Computed values

Calculations on a Mg2GaAl2(001) slab (space group #10) (20.7 Å film) with PET-OMAD-S (machine-learned potential) (remark: doubtful) yield an E_surf of 0.99 J/m2.